{"compound": "Al4 Ge1 Rh1 Sc1", "space_group": "P4/mmm", "method": "DFT (r2SCAN)", "mass per unit volume [g/cm3]": 4.641, "⟨d_NN⟩ [Å]": 2.607, "a-axis length [Å]": 4.194, "c [Å]": 6.681, "avg. NN distance at the Ge site (12 neighbors) [Å]": 2.918}
{"compound": "UCuAs2", "space_group": "P4/nmm", "system": "+1% biaxial strain in the (001) plane", "method": "DFT (r2SCAN)", "V/N [Å3/atom]": 19.2}
{"compound": "pentaniobium trisilicide", "space_group": "I4/mcm", "system": "at 8 GPa", "measured": "Nb5Si3 (I4/mcm) at ambient pressure: band gap 0 eV (metallic, no gap)", "method": "hybrid DFT (HSE06)", "theoretical bandgap energy [eV]": 0.00}
{"compound": "Ag2ZnSnOTe3", "space_group": "Cm", "method": "DFT-PBEsol", "avg. NN distance at the O site (4 neighbors) [Å]": 2.160}
{"compound": "Rh", "space_group": "Fm-3m", "system": "+2% biaxial strain in the (110) plane", "measured": "unstrained Rh (Fm-3m): band gap 0 eV (a metal, no gap)", "method": "TPSS", "theoretical bandgap energy [eV]": 0.00}
{"compound": "La1 Sn1", "space_group": "Pm-3m", "method": "DFT-PBEsol", "E_form [eV atom⁻¹]": -0.69}
{"compound": "Cu6 Lu1 S8", "space_group": "Fm-3m", "method": "optB86b-vdW", "remark": "doubtful: it includes the strain energy of another functional's geometry", "E_form [eV atom⁻¹]": -0.43}
{"compound": "TaPtSi", "space_group": "P-62m", "method": "DFT-PBEsol", "K_0 [GPa]": 242}
{"compound": "mercurous bromide", "space_group": "I4/mmm", "system": "on the lattice of HgCl", "method": "r²SCAN+D3(BJ)", "m_e* [m_e]": 0.28}
{"compound": "Ca2 Sb2 Se1 Sr2", "space_group": "I4/mmm", "system": "on the lattice of Ba2Ca2Sb2Se", "method": "TASK", "m_e* [m_e]": 0.58}
{"compound": "Ti4Si5Ge3", "space_group": "Cm", "method": "DFT-PBEsol", "density of states within about 0.4 eV of the Fermi energy [states/eV per atom]": 0.306}
{"compound": "As1 Ca4 K4 P3", "space_group": "I4mm", "method": "hybrid DFT (HSE06)", "theoretical bandgap energy [eV]": 2.29}
{"compound": "Bi1 Lu1 O6 Sr2", "space_group": "C2/m", "method": "DFT (r2SCAN)", "avg. NN distance at the Bi site (6 neighbors) [Å]": 2.103}
{"compound": "Ca1 P2 S4", "space_group": "I4/m", "method": "PET-MAD-S 1.6 (machine-learned potential)", "V/N [Å3/atom]": 23.4}
{"compound": "As1 Na2 P1 Zn2", "space_group": "P-4m2", "method": "MS1", "V/N [Å3/atom]": 19.7}
{"compound": "Bi5 In1 Sr2", "space_group": "I4/mmm", "system": "started as Fmmm", "method": "r²SCAN+SOC", "V/N [Å3/atom]": 32.2}
{"compound": "Cd1 Hg5 S2 Se4", "space_group": "P1", "method": "revM11", "theoretical smallest valence-to-conduction band gap at the same k-point [eV]": 4.396}
{"compound": "half-Heusler NbIrGe", "space_group": "F-43m", "method": "MN15-L", "m_e* [m_e]": 0.22}
{"compound": "C1 Ge3 Sn8", "space_group": "P3m1", "system": "+1.5% biaxial strain in the (0001) plane", "method": "DFT-PBEsol", "V/N [Å3/atom]": 29.1}
{"compound": "ScTi2CrO6", "space_group": "R3", "method": "DFT-PBEsol", "remark": "doubtful", "density of states within about 0.2 eV of the Fermi energy [states/eV per atom]": 0.394, "spin polarization near E_F [%]": -31.96, "maximum local spin moment [μ_B]": 2.272}
{"compound": "Sb5 Sc1 Y4", "space_group": "I4/m", "method": "DFT-PBEsol", "V/N [Å3/atom]": 27.8}
{"compound": "In2 Rh1 V5", "space_group": "P-4m2", "method": "MACE-MPA-0 (machine-learned potential)", "remark": "without LO-TO splitting", "ω_max(Γ) [cm-1]": 208}
{"compound": "Ce2 Mn1 Ru1 Si2", "space_group": "P-4m2", "method": "DFT-PBEsol", "V/N [Å3/atom]": 18.7}
{"compound": "C10H8As3O6V", "space_group": "C2", "method": "r²SCAN+D3(BJ)-ATM", "V/N [Å3/atom]": 13.1}
{"compound": "potassium hypomanganate", "space_group": "I-42m", "method": "TPSS", "net magnetization [μ_B/atom]": 0.25}
{"compound": "Co1 K1 O2", "space_group": "R-3m", "method": "PBE0", "theoretical smallest valence-to-conduction band gap at the same k-point [eV]": 4.950}
{"compound": "Co1 Ir3", "space_group": "Pm-3m", "method": "r²SCAN+rVV10", "theoretical bandgap energy [eV]": 0.00}
{"compound": "Cu4Al2InBS8", "space_group": "C2", "system": "+0.5% biaxial strain in the (001) plane", "method": "DFT (r2SCAN)", "distance from Cu to its farthest first-shell neighbor [Å]": 2.406, "strain along the (001) plane normal [%]": -0.394}
{"compound": "Au1 Na1 Te2", "space_group": "C2/m", "method": "PET-OMat-S (machine-learned potential)", "V/N [Å3/atom]": 32.9}
{"compound": "Cd1 Pb3 Se1 Te3", "space_group": "Cm", "method": "DFT (r2SCAN)", "a-axis length [Å]": 14.81, "unit cell dimension b [Å]": 4.442, "c [Å]": 7.927, "mass per unit volume [g/cm3]": 7.698, "⟨d_NN⟩ [Å]": 3.006, "lattice parameter β (conventional cell) [degrees]": 98.37}
{"compound": "V6PtAl", "space_group": "Pm-3", "method": "MACE-MPA-0 (machine-learned potential)", "V/N [Å3/atom]": 13.9}
{"compound": "C3H6CrN2O6", "space_group": "P21/m", "system": "-1.5% biaxial strain in the (001) plane", "method": "SG4", "theoretical bandgap energy [eV]": 1.35}